DFT results

- SiN:H (amorphous, H content 20 at.%, model Si44N62H26), one CH4 molecule, in the ring of 9 Si and 9 N atoms forming one cell's bottleneck, centred 1.23 Å from the nearest atom of the undisturbed network, closest approach 1.59 Å (H to H): r2SCAN+rVV10 (remark: not checked against measurements; the glass is a bond-switching model) overall permeation barrier along the optimal minimum-energy path (MEP) through the glass, referenced to the isolated gas species 3.26 eV, diffusion barrier (highest point on the lowest-barrier path through the glass, relative to the lowest-energy site) 2.97 eV, zero-point vibrational energy correction to the permeation barrier height 0.18 eV
- methylated amorphous SiO2 (a model of SiOCH), with 2.8 Si-CH3 and 1.4 OH per nm², reaction C-H* + RuO4 → C-(RuO4·H)* at a full inhibitor layer of (dimethylamino)dimethyl(octyl)silane (bound by SiMe2(nOct)(NMe2) + H* → SiC10H23* + C2H7N; 0.7 per nm²), 1.45 nm² cell: rev-vdW-DF2//r2SCAN+rVV10 (remark: not checked against measurements; an unconfirmed saddle; one patch of a glass that a learned potential made; the slab may have a lower form) E_TS relative to the separated reactants 0.83 eV, surface reaction barrier starting from the adsorbed state 1.17 eV, shift of the transition-state energy by the inhibitor, inhibited less uninhibited surface, each at its best site 0.00 eV
- AlMe3 adsorbed on W(110), with half a layer of O in threefold hollows (2×1), molecular adsorption, coverage 0.88 nm⁻²: r2SCAN+rVV10 (remark: at best metastable, as a reacted form is lower in r2SCAN+rVV10) net atoms-in-molecules (Bader) charge on the adsorbate 0.29 e, ΔΦ -0.30 eV
- amorphous In-Ga-Zn oxide (In:Ga:Zn = 1:1:2), Zn atom (bonded to 4 O; to 5 O without the defect; 2.04 Å from the defect) at an O vacancy (charge 0; the missing O was bonded to 1 Ga and 3 Zn; nearest metals Ga at 1.4 Å, Zn at 1.7 Å, Zn at 2.0 Å, Zn at 2.2 Å and In at 2.9 Å): DFT (r2SCAN) (remark: not checked against measurements; a learned potential made the glass; with the core hole its sign may differ) Zn 1s binding energy shift in the initial-state approximation, relative to the Zn mean in the pristine film 0.42 eV, defect-induced initial-state shift in the Zn 1s binding energy of the same atom 0.70 eV
- a-In-Zn-O (cation ratio In:Zn = 1:3), Zn atom (bonded to 3 O; to 4 O without the defect; 2.89 Å from the defect) at an O vacancy holding one H (charge -1; as H on metal; the missing O was bonded to 1 In and 3 Zn; nearest metals Zn at 1.5 Å, Zn at 1.7 Å, Zn at 1.8 Å, Zn at 2.6 Å and Zn at 2.9 Å): LAK on r2SCAN geometries (remark: such values missed their lab check; a learned potential made the glass; metals trap two of the electrons, and in HSE06 such forms are almost never as stable as charge +1) ⁶⁷Zn NQCC (C_Q) 46.7 MHz
- organosilicate glass (SiCOH) with CH2 as a quarter of its bridges (modelled as Si32C16O48H32), one H2O molecule, at one cell's lowest site, centred 2.26 Å from the nearest atom of the undisturbed glass, closest contact H to O 1.95 Å: rev-vdW-DF2 on r2SCAN+rVV10 geometries (remark: not checked against measurements; the glass is a bond-switching model) binding energy of the dissolved species in the host (free gas as zero, negative if bound) -0.52 eV
- clean ruthenium (0001) surface, reaction Ru(tmm)(CO)3 → C7H5O3Ru* + H* (by C-H scission; Ru(tmm)(CO)3 = tricarbonyl(trimethylenemethane)ruthenium) at a full inhibitor layer of CF3COOH (bound by CF3COOH → C2O2F3* + ½ H2; 6.3 per nm²), 10 Pa gas pressure, 1.57 nm² cell: transition-state theory on optB88-vdW//r2SCAN+rVV10 (remark: not checked against measurements; a surface atom is drawn up, over an unknown barrier; from a constrained structure, not a true saddle; the inhibitors move aside, over an unknown barrier; with estimated vibrations) base-10 logarithm of the unimolecular rate constant from the adsorbed state in s⁻¹ at 250 °C -52.9
- gas-phase reaction ScEt3 → ScHEt2 + C2H4: transition-state theory on CCSD(T)//PBE0-D3(BJ) (remark: not checked against measurements; the saddle lies below the separated products) log10 of the first-order rate coefficient at the high-pressure limit, in s⁻¹, at 200 °C 3.5, log10 of the first-order rate coefficient at the high-pressure limit, in s⁻¹, at 300 °C 5.1, log10 of the first-order rate coefficient at the high-pressure limit, in s⁻¹, at 400 °C 6.2
- rhombohedral indium gallium zinc oxide [R3m, no. 160], arsenic dopant on a zinc site, ordered structure, +3 charge state, defect concentration 1×10²⁰ cm⁻³, electron-phonon scattering neglected: r2SCAN + T-matrix and Boltzmann transport (remark: this method missed its lab check on dopants that give free carriers; the real, disordered material conducts heat much less well) ⟨τ_ph-def⁻¹⟩ at 0.5 THz (mass difference only) 0.00011 ns⁻¹, ⟨τ_ph-def⁻¹⟩ at 1 THz (mass difference only) 0.0019 ns⁻¹, ⟨τ_ph-def⁻¹⟩ at 1.5 THz (mass difference only) 0.012 ns⁻¹, ⟨τ_ph-def⁻¹⟩ at 2 THz (mass difference only) 0.053 ns⁻¹, ⟨τ_ph-def⁻¹⟩ at 3 THz (mass difference only) 0.85 ns⁻¹, ⟨τ_ph-def⁻¹⟩ at 4 THz (mass difference only) 3.0 ns⁻¹
- gas-phase addition of Si2H6 to OsO4 to form OsO2(SiH3O)2: transition-state theory with Eckart tunneling on ωB97M-V//ωB97X-D3(BJ) (remark: not checked against measurements; may be far slower at low pressure) log10 k_HPL at 100 °C (k in cm³/molecule/s) -24.0, log10 k_HPL at 200 °C (k in cm³/molecule/s) -21.9, log10 k_HPL at 300 °C (k in cm³/molecule/s) -20.4, log10 k_HPL at 400 °C (k in cm³/molecule/s) -19.4
- overall reaction 2 RuH2(PF3)4(g) + 6 SiH3Cl(g) → Ru2Si3(s) + 8 PF3(g) + 3 SiCl2(g) + 11 H2(g): RPBE//rev-vdW-DF2 (remark: this method missed its lab check, putting depositions too far uphill) reaction energy from total electronic energies 4.19 eV, Gibbs free energy of reaction at 200 °C and 1 bar partial pressure of each gas -5.78 eV, Gibbs free energy of reaction at 300 °C and 1 bar partial pressure of each gas -7.64 eV, Gibbs free energy of reaction at 400 °C and 1 bar partial pressure of each gas -9.50 eV
- bare Mo(110), reaction [C6H5N]H* + Mo(NMe2)4 → [C6H5N]Mo(NMe2)3* + HNMe2 (Mo(NMe2)4 = tetrakis(dimethylamido)molybdenum) at a full inhibitor layer of aniline (bound by aniline → C6H6N* + ½ H2; 2.6 per nm²), less one molecule per cell,, 1.54 nm² cell: rev-vdW-DF2//r2SCAN+rVV10 (remark: not checked against measurements; an unconfirmed saddle) E_TS relative to the separated reactants -0.53 eV
- formation of neutral [Ce(C2O4)(OH)(H2O)4] plus H2O and H⁺ from the [Ce(C2O4)(H2O)6]⁺ cation in water, ligand, in any protonation state: oxalate: r2SCAN-D4/SMD//B3LYP-D4 with no outer waters and a literature proton hydration energy (remark: the same calculation in ωB97M-V/SMD missed its lab check; the method's mean absolute error on like measurements is 4.0 log units; a structure keeps a stray imaginary mode; Ce's f orbital was held fixed, which can move it by several kJ/mol) acid dissociation exponent at 25 °C 9.1
- Σ11 (441)/(-2-25)[1-10] asymmetric tilt grain boundary in CsCl-type IrAl: LAK + Landauer transport (remark: the same calculation in r2SCAN missed its lab check on pure metals' clean boundaries; may not be converged) area-normalized resistance 14.7 fΩ m², R̄ (incident from (441) grain) 80.5 %, R̄ (incident from (-2-25) grain) 80.6 %, Landauer G/A 0.05492 ×10¹⁵ S/m²
- amorphous Si3N4 with 4.3 NH2 and 4.3 NH per nm², C atom (bonded to 2 H, N and C) of intact adsorbed BuNH2, coverage 0.86 per nm²: HSE06 ΔSCF on r2SCAN+rVV10 geometries (remark: its lab check passed, but had no case like this; one small patch, and a learned potential made the glass; the surface is metastable, as it has a lower form; a bond of the surface opens) C 1s BE (vs. E_vac of the adsorbate-free surface, one-point calibration to experiment) 291.10 eV
- monoclinic HZO [Pc, no. 7], nitrogen in an interstitial position, polar orthorhombic phase, Hf and Zr in alternate (001) planes, charge -2, spin 1/2, about C1 symmetry, nucleus: Hf with 8 O at 2.06 to 2.34 Å, 4.07 Å from the atom with the most spin: hybrid DFT (HSE06) (remark: this charge is never the stable one; the isotropic part lacks core polarization) smallest-magnitude principal value of the ¹⁷⁷Hf hyperfine tensor 26.0 MHz, hafnium-177 hyperfine interaction tensor eigenvalue with the middle absolute value 26.2 MHz, hafnium-177 hyperfine interaction tensor eigenvalue farthest from zero 37.7 MHz
- N-incorporated SiO2 on the polar surfaces of 4H-SiC, interstitial O (charge -2; 0.6 Å into the amorphous SiO2 from the interface at the C face (000-1) of 4H-SiC; nearest its centre are O at 0.0 Å, C at 1.4 Å and Si at 1.7 Å) in a stack: PBEsol on HSE06 geometries (remark: atoms' shifts narrowly missed their lab check; one small model of the interface; a lower structure may be missing) C 1s ΔBE due to the defect (initial state, single atom, r = 1.4 Å from the defect centre) -1.63 eV, Si 2p ΔBE due to the defect (initial state, single atom, r = 1.7 Å from the defect centre) -1.53 eV, O 1s ΔBE due to the defect (initial state, single atom, r = 2.3 Å from the defect centre) -2.42 eV, Si 2p ΔBE due to the defect (initial state, single atom, r = 2.4 Å from the defect centre) -0.99 eV, O 1s ΔBE due to the defect (initial state, single atom, r = 2.4 Å from the defect centre) -2.87 eV, defect-induced ΔE_B(Si 2p) (initial state, one atom 2.7 Å from the defect center, lower of 2 distinct values there) -1.00 eV
- lone S atom on otherwise adsorbate-free θ-TaN(0001) with Ta as the outermost layer: transition-state theory on rev-vdW-DF2 (remark: the same calculation in r2SCAN+rVV10 missed its lab check on barriers) single-path hopping rate in the most favourable direction at 25 °C 2.2 s⁻¹, single-path hopping rate in the most favourable direction at 100 °C 670 s⁻¹, single-path hopping rate in the most favourable direction at 250 °C 450000 s⁻¹, single-path hopping rate in the most favourable direction at 400 °C 1.7e+07 s⁻¹
- MoH2Cp2 adsorbed on Si-terminated hexagonal MoSi2(10-11): optB88-vdW//rev-vdW-DF2 (remark: the same calculation in rev-vdW-DF2 missed its lab check on binding energies) adsorption Gibbs free energy ΔG_ads(T, p) at T = 200 °C and p = 10 Pa, harmonic approximation -0.03 eV, adsorption Gibbs free energy ΔG_ads(T, p) at T = 300 °C and p = 10 Pa, harmonic approximation 0.24 eV, adsorption Gibbs free energy ΔG_ads(T, p) at T = 400 °C and p = 10 Pa, harmonic approximation 0.50 eV
- hydrogenated amorphous silicon carbonitride (SiCN:H) with 21% H (modelled as Si46N32C26H28), reaction Si-C + NH3 → Si-NH2 + H-C of one molecule with one Si-C bond, at one 1.9 Å bond picked as typical, with the attacked Si bonded to 2 N and 2 C, and the leaving C to 2 H and 2 Si at angles of 107°, 110° and 112° to the bond: r2SCAN+rVV10 (remark: this method missed its lab check on reaction energies; the glass is a bond-switching model; this glass's gap and easiest reactions may be those of defects) Gibbs free energy of reaction at 25 °C with each gas at 1 bar 1.06 eV, Gibbs free energy of reaction at 400 °C with each gas at 1 bar 1.71 eV, Gibbs free energy of reaction at 900 °C with each gas at 1 bar 2.54 eV
- amorphous In-Ga-Zn oxide (In:Ga:Zn = 4:1:1), O atom (bonded to 2 In and 1 Ga; 3.86 Å from the defect) at interstitial H (charge +1; as a hydroxyl; nearest metals In at 2.4 Å, In at 2.8 Å, In at 2.8 Å, In at 2.9 Å and Ga at 3.0 Å): DFT (r2SCAN) (remark: not checked against measurements; a learned potential made the glass; without the cell's charged background, about 0.2 eV higher per unit of positive charge; with the core hole its sign may differ) O 1s binding energy shift in the initial-state approximation, relative to the O mean in the pristine film -0.09 eV, defect-induced initial-state shift in the O 1s binding energy of the same atom -0.05 eV
- complexation equilibrium [Zn(H2O)6]²⁺ + F⁻ ⇌ [ZnF(H2O)5]⁺ + H2O in water: ωB97M-V/SMD//B3LYP-D4 with no outer waters (remark: this method missed its lab check; the method's mean absolute error on like measurements is 8.1 log units) log K for binding at 25 °C 13.2, standard Gibbs free energy of reaction at 25 °C -75.2 kJ/mol
- an O vacancy holding one H in amorphous Ga-Zn oxide (Ga:Zn = 1:2), charge +1, with H bonded to Ga at 1.66 Å, Zn at 1.76 Å, and 2.64 Å from the nearest O: DFT (r2SCAN) (remark: a learned potential made the glass; this method's wavenumbers just missed their lab check) ω_max of H (harmonic) 1644 cm-1, net Bader charge of H -0.44 e
- the gas-phase silylation MoCl5 + SiH2Cl2 → Mo(SiHCl2)Cl4 + HCl: transition-state theory with Eckart tunneling on PW6B95-D3(BJ)//ωB97X-D3(BJ) (ωB97X-V for some structures) (remark: not checked against measurements) log10 k_HPL at 100 °C (k in cm³/molecule/s) -27.0, log10 k_HPL at 200 °C (k in cm³/molecule/s) -24.5, log10 k_HPL at 300 °C (k in cm³/molecule/s) -22.8, log10 k_HPL at 400 °C (k in cm³/molecule/s) -21.6
- gas-phase electron–ZrH2Cl collision process yielding the ZrH2⁺ fragment ion, a neutral Cl atom and 2 free electrons: ωB97M-V//ωB97X-D3(BJ) (remark: not checked against measurements; a structure keeps a stray imaginary mode) E_th (thermochemical, 0 K) 12.22 eV
- H_i near the SiO2/Si0.75Ge0.25(001) interface, Si0.75Ge0.25 coherently strained to Si, 5.4 Å from interface 1 in a-SiO2, bonded to 1 O for q = +1 and to 1 Si for q = -1: HISS (remark: one site in one model; a metastable level in HSE06; the same calculation in HSE06 missed its lab check) trap energy E_T − E_V for the +1/0 transition, with respect to the Si0.75Ge0.25 valence band 0.96 eV
- amorphous phase of In-Ga-Zn-O with 4:2:3 cation stoichiometry, O atom (bonded to 1 In, 1 Ga and 2 Zn; 3.80 Å from the defect) at interstitial H (charge +1; as a hydroxyl; nearest metals Ga at 2.4 Å, Zn at 2.5 Å, In at 2.5 Å, Zn at 2.7 Å and In at 2.7 Å): LAK on r2SCAN geometries (remark: such values missed their lab check; a learned potential made the glass) C_Q(¹⁷O) 2.52 MHz
- rutile GeO2 [P42/mnm], Ta on Ge's site, charge +1, atom: Ge with 6 O at 1.85 to 1.91 Å, 2.9 Å from the defect: PBEsol ΔSCF on r2SCAN geometries (remark: such values missed their lab check) Ge 2p XPS chemical shift relative to the defect-free host 0.39 eV
- Rh(CH3)(CO)2* + H* → Rh(CO)2* + CH4* step on the (211) surface of Rh: r2SCAN+rVV10//rev-vdW-DF2 (remark: the same calculation in rev-vdW-DF2 missed its lab check; the slab's lower magnetic state isn't used) activation barrier from reactants adsorbed at infinite separation 0.86 eV
- amorphous Ta2O5 with 4.7 OH per nm², bis(cyclopentadienyl)dimethylhafnium adsorbed, 1.27 nm² cell: HSE06-D3(BJ)//r2SCAN+rVV10 (remark: not checked against measurements; one patch of a glass that a learned potential made; the slab has a lower form) E_ads of the molecule (negative = bound) -1.58 eV
- gas-phase ligand exchange between PtCl2(CO)2 and Al(CH3)3 to form Pt(CH3)Cl(CO)2 and Al(CH3)2Cl: PW6B95-D3(BJ)//ωB97X-D3(BJ) (remark: not checked against measurements) ΔH‡ (298 K, singlet path, vs. separated reactants) -6.1 kJ/mol
- gaseous MoMeF4⁻, triplet, anion of: tetrafluoro(methyl)molybdenum: ωB97M-V//ωB97X-D3(BJ) (remark: the singlet is spin-contaminated, so the true gap is probably about twice this) E_el(S = 0) − E_el(S = 1) 0.39 eV